First-principles data

Calculations on the (201) surface of triclinic As23Te2S24Br23 (P1) with r2SCAN+rVV10 yield a surface energy γ of 0.1 J/m2.
Calculations on orthorhombic AlKTe2 (Fdd2) with r2SCAN+rVV10 yield a compression modulus of 21 GPa.